DFT results

Compound & Functional & Bulk modulus B$_0$ [GPa] \\
\hline
ThCr2Si2-type SrRh$_2$As$_2$ & r2SCAN & 85 \\